DFT results

| Compound | Symmetry | Theory | Remark | net spin moment [μB/atom] |
|---|---|---|---|---|
| Cs2PbGeBr6 | P2_1/m, no. 11 | r2SCAN+rVV10 | - | 0.0 |
| 2H-LiNbS2 | - | r2SCAN+D4 | - | 0.0 |
| KTl4F5 | I4/m, no. 87 | r²SCAN | - | 0.0 |
| Na3AsS3 | R3c, no. 161 | r²SCAN | - | 0.0 |
| LiBeB4N5 | Cmcm | r2SCAN+rVV10 | - | 0.0 |
| cinnabar HgTe | P3_121, no. 152 | r²SCAN | - | 0.0 |
| Pt2ZrSe6 | P-3m1 | r2SCAN+rVV10 | - | 0.0 |
| Li2YbTl | Fm-3m, no. 225 | r²SCAN | the magnetic order is undecided | 0.1 |
| CsRbSeO4 | P-3m1, no. 164 | r²SCAN | - | 0.0 |
| LaY2IrCl3 | P2_1/m, no. 11 | r2SCAN+rVV10 | - | 0.0 |
| LiInGa | Pmma, no. 51 | GGA-PBEsol | - | 0.0 |
| KPb2 | Imma, no. 74 | r²SCAN | - | 0.0 |
| IrPdBe2 | Fm-3m, no. 225 | r²SCAN | - | 0.0 |
| TiWAl6 | P4/mmm | r²SCAN | - | 0.0 |
| ZrB2O4F2 | Fmm2, no. 42 | HSE06 | - | 0.0 |
| Th3Co2IrBe3 | P-62m | r²SCAN | - | 0.0 |
| TaWSe2S2 | P-6m2, no. 187 | r²SCAN | - | 0.0 |
| Pd3CuAl6 | P-3m1, no. 164 | r²SCAN | - | 0.0 |
| AlPS4 | Cmcm, no. 63 | optB86b-vdW | - | 0.0 |
| ReAlGe | P4/nmm, no. 129 | r²SCAN | - | 0.0 |
| BaY2MgO5 | Immm | r²SCAN | - | 0.0 |
| HfTc3B | Pm-3m | r²SCAN | - | 0.4 |
| Pd15P2 | R-3, no. 148 | r²SCAN | - | 0.0 |
| CdSn2Br6 | C2/m, no. 12 | r2SCAN+rVV10 | - | 0.0 |
| gamma0-Li2MgSiO4 | - | r²SCAN | - | 0.0 |
| LaRhSi3 | I4mm | r²SCAN | - | 0.0 |
| PrPd2In | P6_3/mmc, no. 194 | r2SCAN+rVV10 | 4f moments left out | 0.0 |
| ThOS | P4/nmm, no. 129 | r2SCAN+rVV10 | - | 0.0 |
| BaPtZn4 | P-6m2, no. 187 | r2SCAN+rVV10 | - | 0.0 |
| V2O5 | Pmc21 | r²SCAN | - | 0.0 |
| Li2CeP2 | P-3m1 | r2SCAN+rVV10 | - | 0.0 |
| MoO2F2 | R3, no. 146 | r²SCAN | - | 0.0 |